Simulation summary

[DFT (r2SCAN)] YNbCoAu in Amm2, +1.5% uniaxial strain along [001]: calculated band gap = 0.00 eV
[DFT (PBE)] LuPtSn in P-62m, on the lattice of LaPtSn: mean distance to the nearest neighbour = 2.965 Å, mean distance from the Lu site to its 11 nearest neighbours = 3.293 Å
[DFT (PBE)] Lu2ScAlO6 in I4/m (remark: doubtful: it includes the strain energy of another functional's geometry): formation energy = -3.18 eV per atom
[DFT (PBE)] As3 Co12 Li2 P4 in P-6: volume = 11.9 Å³ per atom